DFT results

Formula, System, Method, Remark, Result
a free-standing (-111) film of 5 cation layers cut from monoclinic (P21/c) ZrO2, "at +1.5% biaxial strain, bare", r2SCAN+rVV10, not checked against measurements; the k-mesh can miss a band edge, bulk-referenced electron affinity (average of the two surfaces) 2.90 eV
"slab model of the monoclinic HfO₂ (011) surface (P21/c, free-standing, 8 cation layers)", adsorbate density 3 HCl/37 Å² on each face, r2SCAN+rVV10, not checked against measurements; some molecules are loosely bound and turn easily; sensitive to the arrangement of H; the k-mesh can miss a band edge, bulk-referenced electron affinity (average of the two surfaces) 4.22 eV
free-standing (011) slab of antipolar orthorhombic (Pbca) Hf₀.₅Zr₀.₅O₂ with 7 cation layers, "indices in the a, b, c = 10.0, 5.2, 5.1 Å setting, Hf/Zr alternating plane by plane, adsorbate-free", one-shot HSE06 on r2SCAN+rVV10 orbitals and geometries, not checked against measurements; the k-mesh can miss a band edge, "electron affinity χ referenced to the bulk CBM on the side with the higher vacuum level 2.03 eV; electron affinity (EA) based on the bulk conduction band edge, on the side where the vacuum level is lower 1.99 eV"